Calculated properties

With HSE06, we obtain for the (11-20) surface of rhombohedral RbSbTe2 in R3m, No. 160 (film thickness 8.9 Å) an EA of 2.64 eV.

With vdW-DF-cx, we obtain for the (100) surface of tetragonal MgRb2Cl2Br2 in I4/mmm, No. 139 (film thickness 5.0 Å) an EA of 1.25 eV.

With r2SCAN, we obtain for the (001) surface of rutile (TiO2) (film thickness 5.9 Å) an EA of 4.02 eV. Experimentally, TiO2 (rutile, P42/mnm) has an electron affinity of 4 eV (single crystal, vacuum-reduced n-type, derived using Au work function 4.9 eV, Au Schottky barrier height).

Calculations on the (100) surface of tetragonal ordered In0.2Ga0.8Sb in I-4, No. 82 (film thickness 4.9 Å) with HSE06 yield an EA of 4.08 eV.

With PBEsol, we obtain for the (100) surface of tetragonal CdBaAsF in P4/nmm, No. 129 (film thickness 13.1 Å) an EA of 2.59 eV.

With HSE06, we obtain for the (100) surface of monoclinic ordered HgS0.6Se0.4 in C2, No. 5 (film thickness 18.9 Å) an EA of 5.13 eV.

With vdW-DF2, we obtain for the (100) surface of orthorhombic SrSbO2Cl in Cmcm, No. 63 (film thickness 11.3 Å) an EA of 4.49 eV.

With WC, we obtain for a (010) slab of HgCdMgS3 (approximately 8 Å in thickness, {100}-oriented in the parent tetragonal frame, selenium in place of the outermost sulfur) an EA of 4.03 eV.

With HISS, we obtain for the (110) surface of orthorhombic Co2RhRb2S4 in Fmmm, No. 69 (film thickness 4.9 Å) an EA of 2.25 eV.

Calculations on the (110) surface of ScCuSnS3 in Cmc21 (3.6 Å film) with PBEsol yield an EA of 3.47 eV.

With HSE06, we obtain for the (11-20) surface of rhombohedral ScKSeTe in R3m, No. 160 (film thickness 4.1 Å) an EA of 2.55 eV.

Calculations on the (001) surface of monoclinic ZrF4 in P21/c, No. 14 (film thickness 11.5 Å) with HSE06 yield an EA of 4.56 eV.

With HSE06, we obtain for the (100) surface of Sr2CdAs2 in Cmc21 (6.6 Å film) an EA of 3.24 eV.

With r²SCAN+D3(BJ), we obtain for a sheet of Hf3PtS8 in P2/m (1 layer) an EA of 5.06 eV.

Calculations on the (11-20) surface of CaSnO3 in R-3 (11.0 Å film) with r²SCAN+rVV10 yield an EA of 3.68 eV.

With HSE03, we obtain for a sheet of BiSb2GaTe6 in Cm (3 layers) an EA of 4.30 eV.

With r2SCAN, we obtain for the (11-20) surface of hexagonal PbFrCO3F in P-6m2, No. 187 (film thickness 13.5 Å) an EA of 1.79 eV.

Calculations on the (010) surface of Cd3ZnS3Se in Cm (4.1 Å film) with HLE16 yield an EA of 4.09 eV.

With MVS, we obtain for a 2D form of monoclinic ordered WSe0.5Te1.5 in Cm, No. 8 (4-layer stack) (remark: doubtful) an EA of 3.61 eV.

With optB88-vdW, we obtain for the (010) surface of orthorhombic ordered AgTe0.5SSe0.5 in Cmc21, No. 36 (film thickness 12.6 Å) an EA of 4.37 eV.

Calculations on Br substituting for Se in a sheet of Mo2S2SeTe (1 in 6) with r²SCAN+rVV10 (remark: doubtful) yield an EA of 3.87 eV.

Calculations on the (010) surface of monoclinic AgLaCaTe3 in P21/m, No. 11 (film thickness 10.8 Å) with vdW-DF-cx yield an EA of 3.94 eV.

Calculations on the (010) surface of monoclinic TiBaO3 in C2/c, No. 15 (film thickness 10.8 Å) with r²SCAN+D3(BJ)-ATM yield an EA of 1.45 eV. Experiment gives TiBaO3 (P4mm) an electron affinity of 3.82 eV.

Calculations on a sheet of CoTeMoO6 in P21212 (2 layers) with rVV10 (remark: not the ground state) yield an EA of 5.71 eV.